Calculated properties

According to r2SCAN+rVV10, a Tl3BiCl6(110) slab (#84) (half a plane of Tl termination above Cl) has a γ_surf of 0.23 J/m2.